Calculated properties

At the DFT-PBE level, MgZnW2O8 in P2 shows a CBM effective mass of 1.72 mₑ.
According to PET-OMat-S (machine-learned potential), full-Heusler MnNi2Sb has a formation enthalpy of -0.1 eV/atom.
When unstrained Ta2O5 (phase not stated) is measured, the density is 8.2 g/cm³ (given as specific gravity). At the DFT-PBEsol level, Ta2O5 in Cmmm, #65 (-1.2% biaxial strain in the (001) plane) shows a unit-cell parameter a of 3.799 Å, a lattice parameter b of 12.86 Å, a length of lattice vector c of 3.870 Å, a mass density of 7.760 g/cm3, an average nearest-neighbor distance of 1.921 Å and a minimum first-shell coordination distance d_min of Ta of 1.882 Å.
According to GFN1-xTB (tight binding), TiGeSi4N8 in F-43m, #216 has an atomic volume of 9 Å³/atom.